First-principles data

At the rev-vdW-DF2 level, the reaction cyclo[CH(SiCl)CHCHCHCH]* → (Cp)* + SiCl* on Si-terminated HfSi(210) (axes b < c < a) (remark: not checked against measurements) shows a ΔE_rxn (species adsorbed separately) of -0.30 eV. At the collision-limit rate theory on r²SCAN-D4//ωB97X-D3(BJ) level, the homogeneous gas reaction in which NiHCl and AlH₃ swap ligands to yield NiH₂ and AlH₂Cl (remark: not checked against measurements; no saddle was found, and the real rate may be far lower; a ground state's spin is unsure; the pair may be trapped as a complex) shows a log10 k_∞ at 100 °C (upper limit, k_∞ in cm³ molecule⁻¹ s⁻¹) of -9.3, a log10 k_∞ at 200 °C (upper limit, k_∞ in cm³ molecule⁻¹ s⁻¹) of -9.3, a log10 k_∞ at 300 °C (upper limit, k_∞ in cm³ molecule⁻¹ s⁻¹) of -9.3 and a log10 k_∞ at 400 °C (upper limit, k_∞ in cm³ molecule⁻¹ s⁻¹) of -9.2. At the r2SCAN level, a Ga atom (bonded to 4 O; 3.73 Å from the defect) at an O vacancy with one H 3.0 Å away (charge -1; as H on metal; the missing O was bonded to 3 Ga; the metals nearest to the vacant site are Ga at 1.5 Å, Ga at 1.8 Å, Ga at 2.3 Å, Ga at 3.2 Å and Ga at 3.5 Å) in amorphous Ga₂O₃ (remark: such values missed their lab check; a learned potential made the glass; metals trap two of the electrons) shows a ⁷¹Ga quadrupolar coupling constant C_Q of -22.5 MHz and a η_Q of 0.27. According to HISS, interstitial O at the interfaces of SiO₂ on both polar surfaces of Al₀.₂₅Ga₀.₇₅N (5.1 Å into the Al0.25Ga0.75N from interface 2, the N face, (000-1), of Al0.25Ga0.75N against SiO2, bonded to 2 Al + 2 Ga at charge +2, bonded to 3 Al at charge -2, Fermi level at the VBM of Al0.25Ga0.75N, against O2 molecules) (remark: one site in one model; not converged with the cell's size; not checked against measurements) has an E_f (q = -2) of 6.91 eV. At the r²SCAN+rVV10 level, the reaction Si-N + H2S → Si-SH + H-N of one molecule with one Si-N bond in amorphous Si₄₀O₄₀N₁₈C₁₀H₁₄ cell representing SiOCN with 11 at.% H (at one 1.74 Å bond picked for a low transition state, with the attacked Si bonded to 1 O, 1 N and 2 C, and the leaving N to 1 H and 2 Si at angles of 113° and 121° to the bond) (remark: this method missed its lab check on reaction energies; the glass is a bond-switching model; the attacked bond doesn't fully break) shows a Δ_rG at 25 °C and gas partial pressures of 1 bar each of 0.83 eV, a Δ_rG at 400 °C and gas partial pressures of 1 bar each of 1.44 eV and a Δ_rG at 900 °C and gas partial pressures of 1 bar each of 2.21 eV. According to PBEsol, a single Mn adatom at a close-packed step of Rh(100) (remark: the same calculation in r2SCAN+rVV10 missed its lab check on barriers) has an energy barrier for adatom hops across the upper terrace of 0.726 eV, a diffusion barrier for hopping along the lower step edge of 0.535 eV, an E_hop for descent over the step (from the upper edge) of 1.116 eV, an Ehrlich-Schwoebel (ES) barrier, hopping mechanism, as descent saddle minus terrace saddle of 0.479 eV, an E_a for step descent by exchange (initial state at the upper step edge) of 1.147 eV and an E_ES (exchange), descent saddle relative to terrace saddle of 0.510 eV. At the HSE06 level, Ca at the Be position in wurtzite BeO shows a shortest Ca–O separation, defect charge +1 of 2.04 Å, a Ca displacement from the ideal lattice site, charge state +1 of 0.16 Å, a shortest Ca–O separation, defect charge 0 of 2.02 Å, a Ca displacement from the ideal lattice site, charge state 0 of 0.04 Å, a shortest Ca–O separation, defect charge -2 of 2.05 Å and a Ca displacement from the ideal lattice site, charge state -2 of 0.15 Å. At the r²SCAN on HSE06 geometries level, N on O's site next to S on O's site in monoclinic HfO2 (P21/c) (charge 0, spin 1/2, on the O site with 4 Hf at a mean 2.20 Å and the O site with 3 Hf at a mean 2.08 Å, about C1 symmetry, nucleus: S with 5 Hf at 2.43 to 3.07 Å, 1 N at 2.49 Å and 3 O at 2.62 to 2.72 Å, part of the defect, 2.49 Å from the atom with the most spin) (remark: this charge is never the stable one) shows a ³³S nuclear quadrupole coupling constant of -17.9 MHz and a net unpaired spin inside the atomic Voronoi polyhedron of 0.374 electrons. According to RPBE//r²SCAN+rVV10, the reaction GaCl3(g) → GaCl2* + Cl* (dissociative adsorption) at two atoms of one trimer (bare As and bare As) on bare InAs(111)B-(2×2) (1.92 nm² surface cell) (remark: not checked against measurements) has a reactant adsorption energy (negative if bound) of -0.07 eV and a reaction energy ΔE, separated reactants → product of 0.40 eV. At the HSE06 on r²SCAN geometries level, a Zn atom (neighbours O at 1.92, 1.95, 2.04 and 2.23 Å; nearest metal Zn at 2.87 Å; 5.14 Å from the defect) at an O vacancy holding one H (charge 0; as H on metal; the missing O was bonded to 1 Ga and 3 Zn; nearest metals Ga at 1.7 Å, Zn at 2.0 Å, Zn at 2.8 Å, Zn at 3.1 Å and Ga at 3.5 Å) in amorphous Ga-Zn oxide (Ga:Zn = 1:2) (remark: not checked against measurements; a learned potential made the glass; the structure isn't a minimum in HSE06; it may ionize in a larger cell; the isotropic part lacks core polarization; this form is never the stable one in HSE06) shows a zinc-67 isotropic hyperfine constant of 41.9 MHz, a principal ⁶⁷Zn HFCC (smallest in magnitude) of 39.6 MHz, a ⁶⁷Zn hyperfine tensor eigenvalue of second-largest magnitude of 40.3 MHz and a largest-magnitude principal component of the zinc-67 hyperfine interaction of 45.7 MHz. According to RPBE//rev-vdW-DF2, the reaction Co(iPr-dad)2* → Co(CH3CH(CH3)NCHCNCH(CH3)CH3)(iPr-dad)* + H* on Co/Si-terminated CoSi(100) precovered with 3.8 I per nm² (1.56 nm² cell, iPr-dad: 1,4-diisopropyl-1,4-diazabutadiene) (remark: the search may have missed a lower arrangement of the layer; the reactant is unbound in this method, so this means little) has a forward activation barrier from the adsorbed reactant of 1.25 eV. According to rev-vdW-DF2//r²SCAN+rVV10, the reaction B2H6(g) → BH3* + BH3(g) (dissociative adsorption; one BH3 stays on the Ge atom) at the two atoms of one dimer (bare Ge and bare P) on otherwise H-passivated Ge(001)-2×1 surface (2.56 nm² surface cell) (remark: not checked against measurements) has a reactant adsorption energy (negative if bound) of -0.23 eV, a reaction energy ΔE, separated reactants → separated products of 1.21 eV and a reaction energy for the lowest-energy site found, between separated reactants and separated products of 0.72 eV. According to binary-encounter-Bethe (BEB) theory on G0W0 levels//ωB97X-D3(BJ), gaseous HfBr(NMe2)2 (name: bromobis(dimethylamido)hafnium) (remark: not checked against measurements) has a σ_ion (total, electron impact, 8 eV) of 0.450 Å², a σ_ion (total, electron impact, 10 eV) of 1.28 Å², a σ_ion (total, electron impact, 12 eV) of 2.94 Å², a σ_ion (total, electron impact, 15 eV) of 6.19 Å², a σ_ion (total, electron impact, 20 eV) of 12.1 Å² and a σ_ion (total, electron impact, 30 eV) of 20.1 Å². At the HSE06 level, Hf on Ta's site in ferroelectric LiTaO3 (R3c) (remark: spin-orbit coupling matters here, and is left out; less sure for a partly filled d or f shell; the host's gap is unsure) shows a transition level (+/-) above E_v of 1.11 eV and a transition level (+/-) below E_c of 4.32 eV. At the transition-state theory on r²SCAN+rVV10 level, Cl/Cu(110) (single adatom) (remark: this method missed its lab check on barriers) shows a single-path hopping rate in the most favorable direction at 25 °C of 1.6e+09 s⁻¹, a single-path hopping rate in the most favorable direction at 100 °C of 7.4e+09 s⁻¹, a single-path hopping rate in the most favorable direction at 250 °C of 4.3e+10 s⁻¹ and a single-path hopping rate in the most favorable direction at 400 °C of 1.1e+11 s⁻¹. According to HSE06, Hg at the Ga position in GaN (charge +1, spin 1, about Cs symmetry, nucleus: Ga with 4 N at 1.93 to 1.95 Å, 1.95 Å from the atom with the most spin, mean of 3 alike) (remark: the isotropic part lacks core polarization) has an isotropic hf interaction constant a of ⁶⁹Ga of -41.2 MHz and an anisotropic part (A∥ − a_iso)/2 of the ⁶⁹Ga hyperfine interaction of 0.55 MHz.